With HSE06 ΔSCF on r2SCAN+rVV10 geometries, we obtain for a C atom (in C6H16NSi; bonded to 3 H and C; one of 4 alike) of reacted SiH3(NiPr2) (split into C6H16NSi (on O) and H (on Si)) on dehydrated amorphous SiO2 with strained, exposed Si sites and 1.4 free OH/nm² (adsorbate coverage of 0.69 per nm²) (remark: not checked against measurements; one small patch, and a learned potential made the glass; the surface is metastable, as it has a lower form; other products may be lower) a C 1s BE shift (reference: C attached to C and 3 H in SiH3(NiPr2) vapor) of -0.24 eV.